Compound  Symmetry  Theory  Remark  Result
Cd2Mg2S3Se  Pmm2  PBEsol  doubtful  harmonic mean of the directional hole effective masses 0.472 mₑ
ZnGeN2  I-42d  PBEsol  -  single-crystal elastic constant C13 145.9 GPa; single-crystal elastic constant C33 256.7 GPa; single-crystal elastic constant C44 141.1 GPa; ν (Hill average) 0.272; longitudinal acoustic velocity (polycrystalline average) 7.149 km s⁻¹; transverse elastic wave velocity in the polycrystal 4.002 km s⁻¹